Computed values

Compound; Symmetry; System; Functional; Remark; Isotropic ⁷³Ge hyperfine coupling a [MHz]; Axial ⁷³Ge hyperfine coupling b (A∥ = a + 2b) [MHz]
alpha-Ge; -; Si–S complex (Si_Ge–S_Ge), at the measured lattice, charge +1, spin 1/2, about Cs symmetry, nucleus: Ge with 4 Ge at 2.44 to 2.45 Å, 6.09 Å from the atom with the most spin, mean of 2 alike; r²SCAN on HSE06 geometries; the isotropic part lacks core polarization; -12.4; -1.19
quartz-type GeO2; -; vacancy–Hf complex (V_Ge–Hf_Ge), charge -1, spin 1/2, about C1 symmetry, nucleus: Ge with 4 O at 1.73 to 1.85 Å, 2.73 Å from the atom with the most spin; r²SCAN on HSE06 geometries; the isotropic part lacks core polarization; 13.2; 0.33
zinc-blende SiGe; F-43m; S on Si's site, an ordered alloy, charge +1, spin 1/2, about Td symmetry, nucleus: Ge with 4 Si at 2.39 to 2.40 Å, 3.93 Å from the atom with the most spin, mean of 12 alike; r²SCAN on HSE06 geometries; the isotropic part lacks core polarization; -1.92; -0.10
monoclinic ZrO2; P21/c; Nb–Ge complex (Nb_Zr–Ge_Zr), charge -2, spin 1/2, about C1 symmetry, nucleus: Ge with 3 O at 1.95 to 2.02 Å, part of the defect, 3.09 Å from the atom with the most spin; PBEsol on HSE06 geometries; the isotropic part lacks core polarization; 5.03; -0.29
cubic Y2O3; Ia-3; N–Ge complex (N_O–Ge_Y), charge +1, spin 1/2, on the Y site with 6 O at a mean 2.28 Å, about C1 symmetry, nucleus: Ge with 3 O at 1.82 to 1.83 Å and 1 N at 1.86 Å, part of the defect, 1.86 Å from the atom with the most spin; DD-PBE0 on HSE06 geometries; the isotropic part lacks core polarization; 24.3; 0.47
alpha-Al2O3; R-3c; Ge on Al's site next to Si on Al's site, charge -1, spin 1/2, about C3 symmetry, nucleus: Ge with 3 O at 2.04 Å, part of the defect and with the most spin; DD-PBE0 on HSE06 geometries; "this charge is never the stable one; the isotropic part lacks core polarization"; 48.4; -45.0